Computed values

Ti2N (space group P42/mnm, No. 136), Cl interstitial migration, in its equilibrium configuration Cl kicks out a host N atom and occupies its site | PBEsol on rescaled r²SCAN geometries (remark: not checked against measurements; the lowest interstitial has a host atom off its site, which may take a high barrier to reach; in the undisturbed crystal it would dissolve less, bind to vacancies more strongly and perhaps move faster; reaching this path from the most stable site may cost more) | Em along [001] (no ZPE): 0.35 eV | Em along [001] (incl. r2SCAN ZPE): 0.33 eV